r2SCAN+D3(BJ)-ATM predicts that WMo3S3Se5 (space group Pm) has a computed widest gap near the Fermi level of 0.887 eV and a computed gap between filled and empty levels of 0.887 eV. rev-vdW-DF2 predicts that a neutral native Se interstitial (Se(i)) in Sc6Te2Se (space group C2/m, monoclinic) (27-atom simulation cell, with respect to the elemental phases) (remark: doubtful: it includes the strain energy of another functional's geometry) has a defect formation energy of -1.28 eV.